Relaxed structures from a DFT study of Ag at the coincidence interface of Ir(111) with O-terminated α-quartz SiO2(0001)

They can include metastable forms and reference structures, such as a clean host or a free molecule. Learned potentials proposed many of the starting structures, and made any amorphous part.

A periodic cell (AgIr77O48Si20), relaxed in r2SCAN with the first 25 atoms held:
146
Lattice="9.5154 2.3545 0 -6.7967 7.0634 0 0.8996 0.0481 23.8872" pbc="T T T"
Ir -0.681 1.996 0.01
Ir 1.991 2.03 0.013
Ir 4.711 2.02 0.024
Ir 7.373 2.006 0.012
Ir -2.09 4.313 0.049
Ir -0.788 6.667 0.036
Ir 4.712 6.738 0.035
Ir 0.621 4.396 0.058
Si 3.661 5.939 20.969
Si 1.976 1.242 21.064
Si 6.921 3.018 21.11
Si -1.114 5.531 21.125
O 3.867 4.544 21.793
O -5.101 6.904 21.824
O 6.925 4.425 21.892
O 2.847 6.952 21.947
O -1.066 4.178 21.991
O 1.692 2.418 22.22
O -1.355 6.789 22.16
O 6.952 1.861 22.285
Ir 4.201 4.455 23.779
Ir -5.232 6.776 23.821
Ir 6.935 4.45 23.862
Ir -2.529 6.747 23.866
Ir 2.864 6.812 23.873
Ir 3.327 1.265 2.14
Ir 4.679 3.615 2.12
Ir 7.41 3.61 2.119
Ir -4.825 5.975 2.141
Ir 0.616 5.975 2.129
Ir 1.977 8.324 2.117
Ir 0.615 1.238 2.193
Ir -0.746 3.593 2.201
Ir 1.995 3.611 2.184
Ir -2.117 5.939 2.209
Ir 6.03 5.947 2.175
Ir 3.319 5.965 2.157
Ir -0.756 8.311 2.235
Ir 1.947 0.457 4.373
Ir -2.127 2.817 4.367
Ir 0.602 2.817 4.402
Ir 3.313 2.823 4.389
Ir 6.04 2.808 4.404
Ir 8.755 2.82 4.366
Ir -3.488 5.181 4.39
Ir -0.766 5.164 4.384
Ir 1.959 5.176 4.382
Ir 4.666 5.165 4.386
Ir -2.13 7.522 4.422
Ir 0.6 7.52 4.377
Ir 3.311 7.517 4.405
Ir -0.779 2.042 6.628
Ir 1.944 2.031 6.619
Ir 4.66 2.047 6.607
Ir 7.374 2.047 6.614
Ir -2.14 4.388 6.619
Ir 0.587 4.399 6.606
Ir 3.305 4.39 6.622
Ir 6.006 4.401 6.584
Ir -6.216 6.739 6.603
Ir -3.485 6.749 6.626
Ir 1.941 6.743 6.624
Ir 4.657 6.749 6.631
Ir -0.767 6.762 6.605
Ir 0.572 1.254 8.795
Ir -0.806 3.608 8.828
Ir 4.624 3.597 8.824
Ir 7.367 3.62 8.81
Ir -4.895 5.97 8.811
Ir -2.151 5.984 8.833
Ir 0.591 5.974 8.846
Ir 5.992 5.993 8.817
Ir 1.925 8.307 8.82
Ir 3.273 1.259 8.888
Ir 1.911 3.601 8.881
Ir 3.276 5.952 8.883
Ir -0.799 8.298 8.856
Ir 6.04 2.825 10.937
Ir 8.693 2.855 10.929
Ir 1.86 0.549 10.973
Ir 0.474 2.848 11.017
Ir 3.309 2.846 11.037
Ir -2.206 2.894 11.032
Ir 1.883 5.132 11.01
Ir 4.723 5.136 10.993
Ir -3.536 5.245 10.952
Ir -0.845 5.195 10.957
Ir 0.52 7.533 11.038
Ir -2.151 7.551 11.049
Ag 3.256 7.448 11.437
O 0.39 0.19 12.609
O 6.068 5.238 12.799
O -4.211 5.392 12.828
O -0.218 2.73 12.919
O 1.955 5.178 12.943
O 3.401 2.858 12.993
O 0.714 7.507 13.01
O -2.124 7.624 13.013
Si 0.003 1.346 13.736
Si 1.025 6.151 13.846
Si 5.663 6.499 13.805
Si 4.409 1.925 13.861
O 5.754 2.763 14.223
O -0.299 5.344 14.298
O 1.278 1.579 14.648
O 8.293 3.15 14.624
O 4.395 5.987 14.646
O -2.755 4.709 14.826
O 1.87 6.513 15.177
O 3.778 1.509 15.297
Si 6.875 2.93 15.378
Si -1.343 5.099 15.497
Si 2.285 1.237 15.83
Si 3.264 5.966 15.788
O 6.821 1.627 16.334
O 6.649 4.238 16.322
O -4.719 6.77 16.271
O -1.026 3.808 16.425
O 3.081 4.466 16.354
O -1.347 6.403 16.453
O 3.634 6.929 17.018
O 1.942 2.195 17.078
Si -2.04 2.888 17.299
Si -0.604 7.563 17.311
Si 4.057 8.394 17.506
Si 2.481 3.622 17.601
O 2.779 9.234 18.013
O 6.406 6.112 18.147
O 0.638 6.961 18.166
O 1.254 4.415 18.291
O -1.729 8.171 18.31
O -1.125 2.106 18.352
O 3.654 3.326 18.665
O -4.428 5.944 18.737
Si 9.185 3.296 19.099
Si 1.233 5.805 19.124
Si 4.441 2.128 19.4
Si -3.526 4.759 19.35
O 2.765 5.996 19.613
O 0.972 1.535 19.84
O -2.216 5.458 19.966
O 8.228 2.681 20.236
O 5.639 2.833 20.192
O 0.326 5.737 20.446
O 3.475 1.374 20.463
O 5.157 6.396 20.528

A periodic cell (AgIr77O48Si20), relaxed in r2SCAN with the first 25 atoms held:
146
Lattice="9.5154 2.3545 0 -6.7967 7.0634 0 0.8996 0.0481 23.8872" pbc="T T T"
Ir -0.681 1.996 0.01
Ir 1.991 2.03 0.013
Ir 4.711 2.02 0.024
Ir 7.373 2.006 0.012
Ir -2.09 4.313 0.049
Ir -0.788 6.667 0.036
Ir 4.712 6.738 0.035
Ir 0.621 4.396 0.058
Si 3.661 5.939 20.969
Si 1.976 1.242 21.064
Si 6.921 3.018 21.11
Si -1.114 5.531 21.125
O 3.867 4.544 21.793
O -5.101 6.904 21.824
O 6.925 4.425 21.892
O 2.847 6.952 21.947
O -1.066 4.178 21.991
O 1.692 2.418 22.22
O -1.355 6.789 22.16
O 6.952 1.861 22.285
Ir 4.201 4.455 23.779
Ir -5.232 6.776 23.821
Ir 6.935 4.45 23.862
Ir -2.529 6.747 23.866
Ir 2.864 6.812 23.873
Ir 3.335 1.253 2.14
Ir 4.688 3.61 2.118
Ir 7.425 3.605 2.119
Ir -4.82 5.969 2.138
Ir 0.625 5.97 2.129
Ir 1.992 8.321 2.122
Ir 0.631 1.229 2.199
Ir -0.733 3.587 2.202
Ir 2.005 3.606 2.185
Ir -2.108 5.928 2.212
Ir 6.042 5.938 2.176
Ir 3.33 5.958 2.153
Ir -0.738 8.303 2.23
Ir -2.104 2.805 4.365
Ir 0.628 2.806 4.395
Ir 3.341 2.801 4.377
Ir 6.055 2.801 4.391
Ir 8.779 2.814 4.381
Ir 4.692 5.149 4.388
Ir -3.459 5.167 4.387
Ir -0.741 5.154 4.388
Ir 1.981 5.157 4.387
Ir -4.813 7.499 4.388
Ir -2.091 7.513 4.411
Ir 0.625 7.512 4.381
Ir 3.334 7.494 4.418
Ir -0.747 2.013 6.617
Ir 1.98 2.026 6.614
Ir 4.696 2.023 6.618
Ir 7.409 2.025 6.626
Ir -2.096 4.367 6.634
Ir 0.619 4.38 6.618
Ir 3.347 4.375 6.617
Ir 6.05 4.376 6.596
Ir -6.179 6.728 6.597
Ir -3.454 6.729 6.624
Ir -0.733 6.739 6.618
Ir 1.978 6.723 6.617
Ir 4.707 6.727 6.614
Ir 0.617 1.25 8.776
Ir -0.753 3.597 8.806
Ir 4.682 3.571 8.823
Ir 7.422 3.593 8.824
Ir -4.826 5.947 8.764
Ir 0.619 5.929 8.847
Ir 6.105 5.953 8.844
Ir 1.969 8.261 8.834
Ir 3.33 1.23 8.875
Ir 1.952 3.595 8.884
Ir -2.089 5.938 8.87
Ir 3.343 5.905 8.87
Ir -0.747 8.242 8.879
Ir 6.088 2.789 10.947
Ir 8.779 2.761 10.928
Ir -3.546 5.231 10.948
Ir 1.912 0.497 10.961
Ir 0.557 2.815 10.967
Ir 3.325 2.807 11.02
Ir 2.036 5.143 11.016
Ir 4.769 5.137 10.982
Ir 0.647 7.539 11.039
Ir 3.364 7.498 10.956
Ir -2.116 7.565 11.038
Ir -2.129 2.789 11.28
Ag -0.79 5.196 11.425
O 0.333 0.252 12.677
O 4.884 7.628 12.729
O -0.596 2.706 12.795
O 5.947 5.233 12.821
O 3.324 2.809 12.973
O 1.996 5.165 12.959
O 0.705 7.487 13.015
O -2.125 7.596 13.008
Si -0.191 1.391 13.729
Si 1.054 6.141 13.845
Si 5.508 6.531 13.77
Si 4.311 1.876 13.853
O 5.607 2.74 14.302
O -0.283 5.314 14.269
O 8.137 3.159 14.625
O -2.817 4.885 14.586
O 1.037 1.82 14.653
O 4.413 5.941 14.767
O 3.575 1.427 15.222
O 1.862 6.505 15.195
Si 6.753 2.895 15.422
Si -1.428 5.116 15.39
Si 2.072 1.271 15.758
Si 3.224 5.932 15.846
O -5.011 6.788 16.126
O 6.779 1.57 16.338
O -1.212 3.776 16.276
O 6.537 4.171 16.405
O 3.007 4.428 16.384
O -1.406 6.375 16.406
O 1.865 2.152 17.088
O 3.594 6.892 17.078
Si 7.42 5.216 17.283
Si -0.638 7.494 17.304
Si 3.999 8.392 17.471
Si 2.434 3.561 17.626
O 0.614 6.87 18.124
O 2.743 9.188 18.076
O 6.401 6.088 18.174
O -1.075 2.123 18.274
O 1.218 4.344 18.345
O -1.732 8.105 18.331
O 3.639 3.256 18.647
O -4.359 5.985 18.595
Si 9.189 3.322 19.091
Si 1.223 5.761 19.131
Si -3.531 4.798 19.319
Si 4.446 2.086 19.404
O 2.754 5.953 19.616
O 0.985 1.546 19.829
O -2.217 5.47 19.961
O 8.228 2.735 20.233
O 5.645 2.812 20.179
O 3.482 1.351 20.48
O 0.325 5.75 20.457
O 5.122 6.468 20.496

A periodic cell (AgIr77O48Si20), relaxed in r2SCAN with the first 25 atoms held:
146
Lattice="9.5154 2.3545 0 -6.7967 7.0634 0 0.8996 0.0481 23.8872" pbc="T T T"
Ir -0.681 1.996 0.01
Ir 1.991 2.03 0.013
Ir 4.711 2.02 0.024
Ir 7.373 2.006 0.012
Ir -2.09 4.313 0.049
Ir -0.788 6.667 0.036
Ir 4.712 6.738 0.035
Ir 0.621 4.396 0.058
Si 3.661 5.939 20.969
Si 1.976 1.242 21.064
Si 6.921 3.018 21.11
Si -1.114 5.531 21.125
O 3.867 4.544 21.793
O -5.101 6.904 21.824
O 6.925 4.425 21.892
O 2.847 6.952 21.947
O -1.066 4.178 21.991
O 1.692 2.418 22.22
O -1.355 6.789 22.16
O 6.952 1.861 22.285
Ir 4.201 4.455 23.779
Ir -5.232 6.776 23.821
Ir 6.935 4.45 23.862
Ir -2.529 6.747 23.866
Ir 2.864 6.812 23.873
Ir 3.338 1.254 2.139
Ir 4.689 3.608 2.121
Ir 7.424 3.611 2.12
Ir -4.815 5.969 2.137
Ir 0.63 5.966 2.129
Ir 1.993 8.318 2.121
Ir 0.629 1.236 2.194
Ir -0.731 3.594 2.206
Ir 2.001 3.606 2.19
Ir -2.104 5.93 2.214
Ir 6.043 5.94 2.175
Ir 3.328 5.956 2.154
Ir -0.734 8.306 2.231
Ir -2.101 2.804 4.365
Ir 0.621 2.797 4.415
Ir 3.345 2.801 4.373
Ir 6.061 2.803 4.4
Ir 8.78 2.805 4.368
Ir -3.455 5.171 4.392
Ir -0.738 5.168 4.397
Ir 1.996 5.154 4.402
Ir 4.699 5.152 4.386
Ir -4.819 7.507 4.374
Ir -2.091 7.521 4.411
Ir 0.63 7.516 4.38
Ir 3.346 7.503 4.403
Ir -0.735 2.02 6.623
Ir 1.994 2.023 6.62
Ir 4.703 2.026 6.629
Ir 7.414 2.028 6.634
Ir -2.095 4.359 6.628
Ir 0.624 4.376 6.61
Ir 3.347 4.377 6.616
Ir 6.057 4.373 6.607
Ir -6.174 6.728 6.599
Ir -3.442 6.725 6.623
Ir -0.725 6.734 6.608
Ir 1.977 6.724 6.609
Ir 4.704 6.727 6.611
Ir 0.619 1.244 8.778
Ir -0.762 3.584 8.824
Ir 4.708 3.571 8.837
Ir 7.414 3.566 8.85
Ir 0.635 5.941 8.836
Ir 6.095 5.915 8.839
Ir -4.818 5.951 8.759
Ir -2.1 5.954 8.844
Ir 1.961 8.267 8.846
Ir 3.359 1.246 8.883
Ir 1.971 3.583 8.874
Ir 3.348 5.905 8.865
Ir -0.743 8.289 8.874
Ir 8.857 2.746 10.921
Ir 1.939 0.503 10.964
Ir 0.567 2.842 10.979
Ir 3.308 2.807 11.016
Ir -3.479 5.242 10.963
Ir -0.766 5.196 10.952
Ir 2.018 5.153 11.014
Ir 4.755 5.174 10.968
Ir -2.116 7.506 11.045
Ir 0.662 7.472 11.032
Ir 3.389 7.493 10.963
Ir -2.07 2.904 11.259
Ag 6.13 2.792 11.427
O 0.334 0.265 12.702
O 4.872 7.611 12.713
O -0.592 2.729 12.803
O 5.963 5.231 12.791
O 3.311 2.793 12.966
O 1.973 5.139 12.96
O 0.703 7.473 13.008
O -2.126 7.589 13.015
Si -0.211 1.408 13.735
Si 1.025 6.117 13.836
Si 5.495 6.51 13.757
Si 4.28 1.856 13.86
O 5.575 2.732 14.303
O -0.316 5.311 14.266
O 8.098 3.168 14.605
O -2.854 4.874 14.597
O 0.997 1.836 14.687
O 4.388 5.901 14.73
O 3.542 1.408 15.223
O 1.841 6.475 15.187
Si 6.73 2.887 15.42
Si -1.454 5.107 15.387
Si 2.041 1.262 15.77
Si 3.209 5.902 15.824
O -5.049 6.778 16.118
O 6.765 1.555 16.324
O -1.235 3.766 16.271
O 6.515 4.158 16.409
O 2.996 4.399 16.37
O -1.428 6.364 16.41
O 1.864 2.13 17.112
O 3.599 6.859 17.052
Si 7.418 5.191 17.281
Si -0.649 7.482 17.299
Si 3.995 8.357 17.462
Si 2.431 3.548 17.628
O 0.607 6.86 18.116
O 2.747 9.136 18.105
O -1.053 2.08 18.232
O 6.417 6.045 18.208
O 1.22 4.338 18.346
O -1.732 8.104 18.331
O 3.642 3.257 18.646
O -4.341 5.954 18.562
Si 9.196 3.297 19.087
Si 1.222 5.758 19.128
Si -3.523 4.783 19.321
Si 4.447 2.085 19.403
O 2.753 5.955 19.615
O 0.986 1.536 19.826
O -2.218 5.471 19.962
O 8.227 2.737 20.234
O 5.645 2.81 20.18
O 3.482 1.351 20.48
O 0.325 5.749 20.456
O 5.12 6.474 20.502

A periodic cell (AgIr77O48Si20), relaxed in r2SCAN with the first 25 atoms held:
146
Lattice="9.5154 2.3545 0 -6.7967 7.0634 0 0.8996 0.0481 23.8872" pbc="T T T"
Ir -0.681 1.996 0.01
Ir 1.991 2.03 0.013
Ir 4.711 2.02 0.024
Ir 7.373 2.006 0.012
Ir -2.09 4.313 0.049
Ir -0.788 6.667 0.036
Ir 4.712 6.738 0.035
Ir 0.621 4.396 0.058
Si 3.661 5.939 20.969
Si 1.976 1.242 21.064
Si 6.921 3.018 21.11
Si -1.114 5.531 21.125
O 3.867 4.544 21.793
O -5.101 6.904 21.824
O 6.925 4.425 21.892
O 2.847 6.952 21.947
O -1.066 4.178 21.991
O 1.692 2.418 22.22
O -1.355 6.789 22.16
O 6.952 1.861 22.285
Ir 4.201 4.455 23.779
Ir -5.232 6.776 23.821
Ir 6.935 4.45 23.862
Ir -2.529 6.747 23.866
Ir 2.864 6.812 23.873
Ir 3.34 1.251 2.138
Ir 4.694 3.609 2.124
Ir 7.427 3.606 2.117
Ir -4.81 5.965 2.137
Ir 0.63 5.966 2.126
Ir 1.996 8.315 2.12
Ir 0.632 1.227 2.194
Ir -0.733 3.584 2.202
Ir 2.009 3.604 2.184
Ir -2.102 5.926 2.213
Ir 6.05 5.932 2.18
Ir 3.334 5.955 2.152
Ir -0.732 8.303 2.231
Ir -2.083 2.793 4.38
Ir 0.64 2.798 4.397
Ir 3.349 2.797 4.371
Ir 6.057 2.789 4.405
Ir 8.787 2.8 4.367
Ir -0.729 5.149 4.382
Ir -3.449 5.164 4.389
Ir 1.993 5.153 4.388
Ir 4.701 5.153 4.398
Ir -4.815 7.501 4.381
Ir -2.085 7.51 4.408
Ir 0.635 7.506 4.383
Ir 3.35 7.499 4.404
Ir -0.732 2.015 6.623
Ir 1.993 2.012 6.627
Ir 4.71 2.017 6.622
Ir 7.432 2.022 6.615
Ir -2.083 4.36 6.629
Ir 0.636 4.367 6.611
Ir 3.357 4.365 6.618
Ir 6.066 4.374 6.589
Ir -6.165 6.722 6.605
Ir -3.441 6.719 6.624
Ir -0.715 6.731 6.606
Ir 1.993 6.713 6.615
Ir 4.713 6.716 6.611
Ir 0.643 1.222 8.821
Ir 3.355 1.232 8.849
Ir -0.739 3.567 8.826
Ir 4.708 3.567 8.822
Ir 7.444 3.575 8.815
Ir 0.651 5.926 8.829
Ir 6.11 5.931 8.829
Ir -4.812 5.958 8.777
Ir -2.098 5.956 8.846
Ir 2.011 8.264 8.846
Ir 1.985 3.548 8.896
Ir 3.358 5.894 8.87
Ir -0.714 8.256 8.854
Ir 8.775 2.738 10.942
Ir 6.113 2.776 10.941
Ir -3.458 5.202 10.936
Ir 3.402 2.847 11.008
Ir 0.563 2.866 11.011
Ir 2.018 5.134 11.023
Ir 4.795 5.133 10.978
Ir -0.756 5.169 10.957
Ir -2.024 7.508 11.04
Ir 0.653 7.487 11.04
Ir 3.391 7.474 10.951
Ir -2.085 2.842 11.259
Ag 2.007 0.53 11.398
O 4.876 7.679 12.693
O 9.366 2.472 12.81
O -0.588 2.724 12.826
O 5.951 5.28 12.807
O 3.42 2.84 12.957
O 2.018 5.16 12.97
O 0.67 7.444 13.008
O -2.086 7.612 13.012
Si -0.284 1.396 13.785
Si 1.044 6.112 13.849
Si 5.503 6.585 13.75
Si 4.381 1.899 13.857
O 5.677 2.76 14.319
O -0.262 5.267 14.309
O 1.125 1.682 14.494
O -2.823 4.949 14.555
O 4.411 6.006 14.757
O 8.139 3.392 14.898
O 3.626 1.465 15.222
O 1.855 6.525 15.187
Si -1.443 5.115 15.394
Si 6.721 2.955 15.534
Si 2.105 1.271 15.704
Si 3.225 5.982 15.844
O -4.937 6.804 16.152
O -1.302 3.763 16.276
O 6.766 1.59 16.384
O 3.036 4.476 16.384
O -1.396 6.374 16.413
O 6.393 4.178 16.553
O 1.812 2.215 16.974
O 3.579 6.948 17.077
Si 7.346 5.243 17.332
Si -0.635 7.486 17.323
Si 3.991 8.442 17.481
Si 2.433 3.571 17.584
O 2.726 9.272 18.024
O 0.63 6.869 18.128
O 6.354 6.168 18.192
O -1.129 2.182 18.333
O 1.225 4.342 18.329
O -1.728 8.069 18.365
O 3.623 3.206 18.603
O -4.423 6.034 18.663
Si 9.171 3.362 19.091
Si 1.23 5.75 19.127
Si 4.446 2.078 19.404
Si -3.563 4.852 19.355
O 2.762 5.94 19.613
O 0.983 1.557 19.828
O -2.235 5.507 19.98
O 8.23 2.732 20.232
O 5.641 2.824 20.174
O 0.324 5.732 20.449
O 3.484 1.361 20.493
O 5.122 6.488 20.532

A periodic cell (AgIr77O48Si20), relaxed in r2SCAN with the first 25 atoms held:
146
Lattice="9.5154 2.3545 0 -6.7967 7.0634 0 0.8996 0.0481 23.8872" pbc="T T T"
Ir -0.681 1.996 0.01
Ir 1.991 2.03 0.013
Ir 4.711 2.02 0.024
Ir 7.373 2.006 0.012
Ir -2.09 4.313 0.049
Ir -0.788 6.667 0.036
Ir 4.712 6.738 0.035
Ir 0.621 4.396 0.058
Si 3.661 5.939 20.969
Si 1.976 1.242 21.064
Si 6.921 3.018 21.11
Si -1.114 5.531 21.125
O 3.867 4.544 21.793
O -5.101 6.904 21.824
O 6.925 4.425 21.892
O 2.847 6.952 21.947
O -1.066 4.178 21.991
O 1.692 2.418 22.22
O -1.355 6.789 22.16
O 6.952 1.861 22.285
Ir 4.201 4.455 23.779
Ir -5.232 6.776 23.821
Ir 6.935 4.45 23.862
Ir -2.529 6.747 23.866
Ir 2.864 6.812 23.873
Ir 3.331 1.256 2.138
Ir 4.677 3.616 2.114
Ir 7.414 3.609 2.121
Ir -4.821 5.97 2.14
Ir 0.614 5.972 2.133
Ir 1.98 8.321 2.119
Ir 0.618 1.235 2.19
Ir -0.743 3.593 2.202
Ir 1.994 3.608 2.184
Ir -2.113 5.938 2.21
Ir 6.032 5.944 2.174
Ir 3.319 5.959 2.158
Ir -0.748 8.307 2.229
Ir 1.95 0.452 4.373
Ir -2.124 2.809 4.365
Ir 0.605 2.809 4.404
Ir 3.317 2.807 4.369
Ir 6.035 2.811 4.384
Ir 8.756 2.816 4.368
Ir -3.481 5.176 4.386
Ir -0.771 5.155 4.397
Ir 1.962 5.167 4.385
Ir 4.67 5.158 4.397
Ir -2.115 7.533 4.417
Ir 0.61 7.514 4.389
Ir 3.318 7.512 4.398
Ir -0.779 2.036 6.634
Ir 1.951 2.03 6.62
Ir 4.665 2.039 6.609
Ir 7.379 2.041 6.616
Ir -2.129 4.378 6.609
Ir 0.589 4.388 6.612
Ir 3.307 4.382 6.62
Ir 6.011 4.389 6.598
Ir -6.21 6.74 6.593
Ir -3.486 6.734 6.617
Ir 1.94 6.735 6.624
Ir 4.67 6.733 6.621
Ir -0.767 6.755 6.596
Ir 0.581 1.267 8.785
Ir 4.645 3.607 8.83
Ir -4.856 5.949 8.778
Ir -2.135 5.969 8.833
Ir 0.574 5.952 8.826
Ir 6.019 5.956 8.831
Ir 1.915 8.312 8.801
Ir 3.29 1.244 8.881
Ir -0.783 3.589 8.864
Ir 1.945 3.603 8.889
Ir 7.367 3.633 8.857
Ir 3.302 5.94 8.855
Ir -0.784 8.293 8.853
Ir -3.523 5.236 10.934
Ir 3.279 7.563 10.899
Ir 1.88 0.484 10.962
Ir 3.288 2.785 11.025
Ir 6.064 2.792 10.96
Ir 8.712 2.823 10.961
Ir -0.812 5.175 10.958
Ir 1.894 5.17 10.985
Ir -2.122 7.544 11.046
Ir 0.585 7.523 11.044
Ir -2.18 2.845 11.082
Ir 0.524 2.834 11.071
Ag 4.611 5.146 11.431
O 9.933 2.402 12.579
O -4.161 5.217 12.782
O 2.073 5.193 12.906
O 0.348 2.628 13.041
O 3.541 2.915 12.972
O 0.76 7.492 13.016
O -2.055 7.647 13.014
O 6.893 5.412 13.062
Si 0.269 1.193 13.785
Si 4.588 1.993 13.815
Si 1.2 6.174 13.858
Si 6.011 6.53 13.857
O 5.974 2.809 14.092
O -0.07 5.358 14.434
O 4.738 5.873 14.626
O 1.561 0.948 14.693
O 8.483 3.215 14.664
O -2.655 5.081 14.882
O 2.172 6.59 15.075
O 4.016 1.698 15.296
Si 7.022 3.019 15.327
Si -1.204 5.229 15.569
Si 3.608 6.244 15.728
Si 2.525 1.482 15.853
O 6.93 1.745 16.32
O 6.726 4.321 16.26
O 1.963 2.862 16.457
O -1.035 3.906 16.48
O -1.154 6.517 16.521
O 4.056 7.561 16.518
O 3.455 5.006 16.739
O -4.222 7.455 17.021
Si -2.051 2.967 17.309
Si -0.469 7.715 17.346
Si 2.56 3.918 17.519
Si -5.266 6.372 17.585
O 9.621 2.333 17.952
O 6.341 6.155 18.133
O 1.256 4.577 18.215
O 0.777 7.162 18.231
O 5.183 1.209 18.337
O -1.171 2.2 18.41
O 3.52 3.22 18.609
O -4.594 5.863 18.944
Si 9.162 3.369 19.1
Si 1.254 5.911 19.127
Si 4.427 2.155 19.402
Si -3.555 4.733 19.406
O 2.802 6.016 19.602
O 0.955 1.575 19.859
O -2.225 5.444 19.971
O 8.203 2.681 20.198
O 5.59 2.902 20.228
O 0.315 5.775 20.424
O 3.476 1.359 20.455
O 5.197 6.324 20.6

A periodic cell (AgIr77O48Si20), relaxed in r2SCAN with the first 25 atoms held:
146
Lattice="9.5154 2.3545 0 -6.7967 7.0634 0 0.8996 0.0481 23.8872" pbc="T T T"
Ir -0.681 1.996 0.01
Ir 1.991 2.03 0.013
Ir 4.711 2.02 0.024
Ir 7.373 2.006 0.012
Ir -2.09 4.313 0.049
Ir -0.788 6.667 0.036
Ir 4.712 6.738 0.035
Ir 0.621 4.396 0.058
Si 3.661 5.939 20.969
Si 1.976 1.242 21.064
Si 6.921 3.018 21.11
Si -1.114 5.531 21.125
O 3.867 4.544 21.793
O -5.101 6.904 21.824
O 6.925 4.425 21.892
O 2.847 6.952 21.947
O -1.066 4.178 21.991
O 1.692 2.418 22.22
O -1.355 6.789 22.16
O 6.952 1.861 22.285
Ir 4.201 4.455 23.779
Ir -5.232 6.776 23.821
Ir 6.935 4.45 23.862
Ir -2.529 6.747 23.866
Ir 2.864 6.812 23.873
Ir 3.355 1.25 2.138
Ir 4.708 3.606 2.124
Ir 7.444 3.607 2.115
Ir -4.794 5.962 2.137
Ir 0.644 5.965 2.13
Ir 2.012 8.317 2.12
Ir 0.65 1.229 2.194
Ir -0.713 3.583 2.199
Ir 2.025 3.606 2.183
Ir -2.089 5.93 2.214
Ir 6.064 5.936 2.176
Ir 3.351 5.959 2.155
Ir -0.714 8.301 2.228
Ir -2.06 2.795 4.363
Ir 0.673 2.8 4.404
Ir 3.385 2.798 4.368
Ir 6.104 2.796 4.392
Ir 8.822 2.8 4.372
Ir -0.691 5.149 4.377
Ir 4.73 5.139 4.405
Ir -3.406 5.155 4.401
Ir 2.031 5.155 4.381
Ir -4.779 7.5 4.371
Ir -2.046 7.512 4.41
Ir 0.67 7.505 4.38
Ir 3.384 7.502 4.411
Ir -0.676 2.011 6.618
Ir 2.044 2.016 6.614
Ir 4.759 2.011 6.613
Ir 7.476 2.02 6.611
Ir -2.035 4.361 6.617
Ir 0.68 4.364 6.621
Ir 3.41 4.366 6.633
Ir 6.123 4.377 6.594
Ir -6.115 6.714 6.6
Ir -3.387 6.716 6.618
Ir -0.665 6.728 6.61
Ir 2.038 6.71 6.615
Ir 4.764 6.722 6.605
Ir 0.699 1.243 8.815
Ir 3.423 1.252 8.836
Ir -0.635 3.573 8.829
Ir 4.793 3.581 8.831
Ir 7.531 3.585 8.831
Ir -4.739 5.932 8.751
Ir -2.015 5.941 8.839
Ir 0.727 5.915 8.85
Ir 2.063 3.58 8.855
Ir 3.438 5.909 8.878
Ir 6.179 5.919 8.857
Ir -0.645 8.263 8.855
Ir 2.062 8.252 8.85
Ir 8.887 2.743 10.938
Ir -4.706 7.49 10.907
Ir 3.493 2.801 10.981
Ir 6.184 2.798 10.951
Ir 4.896 5.132 11.015
Ir -3.364 5.198 10.978
Ir -0.693 5.182 10.957
Ir 2.1 5.186 11.028
Ir 0.708 7.486 11.048
Ir 3.495 7.515 10.97
Ir -1.936 2.778 11.075
Ir -1.999 7.517 11.05
Ag 0.786 2.826 11.47
O -4.683 5.418 12.658
O 9.34 2.579 12.817
O 3.363 2.796 12.918
O 5.328 5.228 12.936
O -1.253 2.638 13.034
O 1.91 5.092 12.978
O 0.712 7.436 13.013
O -2.058 7.606 13.019
Si 0.92 6.057 13.845
Si 5.251 6.612 13.779
Si -0.552 1.417 13.856
Si 4.296 1.864 13.861
O -0.459 5.252 14.16
O 5.537 2.733 14.43
O 0.865 1.833 14.539
O -2.987 4.867 14.549
O 4.12 6.33 14.851
O 8.072 3.119 15.015
O 3.42 1.387 15.125
Si -1.574 5.038 15.319
O 1.569 6.382 15.289
Si 6.612 2.862 15.628
Si 1.906 1.289 15.653
Si 3.004 6.036 15.943
O -5.143 6.817 16.103
O -1.365 3.678 16.186
O 3.006 4.503 16.445
O -1.493 6.266 16.387
O -0.185 8.562 16.46
O 6.354 4.117 16.628
O 1.766 2.207 16.969
O 3.319 7.007 17.18
Si 7.306 5.236 17.326
Si -0.738 7.345 17.343
Si 3.875 8.48 17.484
Si 2.424 3.53 17.604
O 9.454 2.291 18.05
O 6.32 6.22 18.129
O 0.549 6.74 18.119
O -1.165 2.269 18.39
O 1.228 4.26 18.407
O -1.798 7.922 18.424
O 3.645 3.128 18.571
O -4.474 6.048 18.614
Si 9.156 3.442 19.12
Si 1.217 5.694 19.148
Si -3.588 4.881 19.318
Si 4.451 2.016 19.408
O 2.747 5.911 19.627
O 1.001 1.593 19.827
O -2.247 5.495 19.979
O 5.671 2.771 20.14
O 8.262 2.784 20.279
O 3.493 1.357 20.535
O 0.333 5.727 20.483
O 5.106 6.5 20.497
